Simulation summary

When In$_4$P$_2$BiSb [Pm] (Pm chemical order, 50% hetero-pairs) is calculated with PET-MAD-S 1.6 (machine-learned potential), the E$_f$ is -0.20 eV per atom. We ran r²SCAN on La$_4$RhAg$_2$In [R$\bar{3}$m] and found that its E$_f$ is -0.52 eV per atom. When Na2TaVS4 [P-6] is calculated with MACE-MPA-0 (machine-learned potential), the E$_f$ is -1.10 eV per atom. We ran PBEsol on V$_4$CrNi$_3$ [P4/mmm] and found that its E$_f$ is -0.04 eV per atom. When Zr$_2$Ti$_2$Zn [Cmmm] is calculated with r²SCAN, the E$_f$ is -0.05 eV per atom. We ran HSE06 on ScZrP2 [P4/mmm] (remark: doubtful: it includes the strain energy of another functional's geometry) and found that its E$_f$ is -1.63 eV per atom. When PdCu$_2$Al [P4/mmm] is calculated with PBEsol, the E$_f$ is -0.42 eV per atom. We ran r²SCAN on SbTeSe$_3$ [P2$_1$/m] and found that its E$_f$ is -0.05 eV per atom. When Hf$_3$SnSe$_7$Te [P3m1] is calculated with TM (remark: doubtful: it includes the strain energy of another functional's geometry), the E$_f$ is -1.09 eV per atom. When Ga$_6$S$_2$OSe$_6$ [Imm2] is calculated with HSE06, the E$_f$ is -0.82 eV per atom. We ran r²SCAN on BaLaO [P4/nmm] and found that its E$_f$ is -2.03 eV per atom. We ran BLYP on LaZnIn [P63mc] (remark: doubtful: it includes the strain energy of another functional's geometry) and found that its E$_f$ is -0.47 eV per atom. When Ga$_4$P$_3$Sb [I$\bar{4}$2m] is calculated with PET-OMat-S (machine-learned potential), the E$_f$ is -0.31 eV per atom. When Nb$_4$W$_2$Si$_3$Ge [Imma] is calculated with PBEsol, the E$_f$ is -0.49 eV per atom. We ran r²SCAN+rVV10 on VTe$_2$ (vanadium(IV) telluride) [P6$_3$mc] and found that its E$_f$ is -0.43 eV per atom. When Zr$_2$VS$_4$Se$_2$ [Cm] is calculated with r²SCAN+D3(BJ), the E$_f$ is -1.46 eV per atom. When C$_3$H$_6$MoN$_2$O$_6$ [P2$_1$/m] is calculated with r²SCAN+rVV10, the E$_f$ is -0.58 eV per atom. When Sr2LuNbO6 [C2/m] is calculated with PBEsol, the E$_f$ is -3.22 eV per atom. When Ca$_8$BiAsTe$_4$Br$_2$ [C222] is calculated with PET-OMat-S (machine-learned potential), the E$_f$ is -1.54 eV per atom. When Nb3GaC2 [P63/mmc] is calculated with LDA (remark: doubtful: it includes the strain energy of another functional's geometry), the E$_f$ is -0.65 eV per atom. When La6UO12 [R-3] is calculated with MACE-MPA-0 (machine-learned potential), the E$_f$ is -3.67 eV per atom. We ran r²SCAN on Pb$_2$Ti$_3$O$_8$ [C2/m] and found that its E$_f$ is -2.75 eV per atom. When Cd$_6$BeS$_3$Te$_4$ [R3m] is calculated with PET-MAD-S 1.6 (machine-learned potential), the E$_f$ is -0.61 eV per atom. When Fe4CoMn3 [P4/mmm] is calculated with HSE06 (remark: doubtful), the E$_f$ is 0.12 eV per atom. When CoPd$_5$Si$_3$ [I$\bar{4}$m2] is calculated with HSE06, the E$_f$ is -0.61 eV per atom. We ran rev-vdW-DF2 on Sc$_5$SbS$_4$Te$_5$ [P3m1] and found that its E$_f$ is -1.32 eV per atom. When ScHfPb [P4/nmm] is calculated with PET-MAD-S 1.6 (machine-learned potential), the E$_f$ is -0.40 eV per atom. When Sc6MnGeN [F-43m] is calculated with MS-B86bl (remark: doubtful), the E$_f$ is -0.59 eV per atom. We ran LDA on Hf4BN3 [Pm-3m] (remark: doubtful: it includes the strain energy of another functional's geometry) and found that its E$_f$ is -1.85 eV per atom. When SrZnO2 [Cmcm] is calculated with PBEsol, the E$_f$ is -2.15 eV per atom. When In$_4$Sb$_3$Se [Cmmm] is calculated with HSE06 (remark: doubtful: it includes the strain energy of another functional's geometry), the E$_f$ is -0.13 eV per atom. When Hf$_2$Ir$_5$Mn [Amm2] is calculated with vdW-DF-cx (remark: doubtful: it includes the strain energy of another functional's geometry), the E$_f$ is -0.66 eV per atom.